[HSE06 on r2SCAN+rVV10 geometries] tetragonal (P42/nmc) HfO2 with Se on 1.56% of the anion sites, stress-free, Hf32O63Se cell (remark: not checked against measurements; the tetragonal cell is distorted, and is tetragonal only on average): highest filled level relative to the polar Pca21 phase's (aligned at the anions) = -0.09 eV, lowest empty level relative to the polar Pca21 phase's (aligned at the anions) = 0.21 eV
[r2SCAN] amorphous Ga-Zn oxide (Ga:Zn = 1:1), Zn atom (bonded to 4 O; 2.51 Å from the defect) at interstitial H (charge -1; as a hydroxyl; nearest metals Zn at 2.4 Å, Zn at 2.5 Å, Ga at 2.6 Å, Zn at 2.7 Å and Ga at 2.9 Å) (remark: not checked against measurements; a learned potential made the glass; metals trap two of the electrons; without the cell's charged background, about 0.2 eV higher per unit of positive charge; with the core hole its sign may differ): initial-state Zn 1s binding-energy shift (relative to its element's mean in the defect-free film) = -0.51 eV, initial-state Zn 1s binding-energy shift (relative to the same atom without the defect) = 0.00 eV